Simulation summary

Within optB86b-vdW, a bilayer of GaSe-type GaInSe2 (Se-In-Ga-Se from the bottom) on GaSe-type GaInSe2 (Se-Ga-In-Se from the bottom) in AbbA CbbC stacking (anion positions in capital letters, lowest atomic plane first) (remark: not checked against measurements) is found to have an interlayer shear phonon frequency with the layers treated as rigid of 12.9 cm⁻¹ and an interlayer breathing mode frequency in the rigid-layer approximation of 23.0 cm⁻¹.
a bilayer of BiTeCl (Te-Bi-Cl from the bottom) on BiTeCl (Cl-Bi-Te from the bottom) in AcB AcB stacking (anion positions in capital letters, lowest atomic plane first) was studied in rev-vdW-DF2 (remark: not checked against measurements), where its interlayer shear phonon frequency with the layers treated as rigid equals 16.3 cm⁻¹ and its interlayer breathing mode frequency in the rigid-layer approximation equals 23.2 cm⁻¹.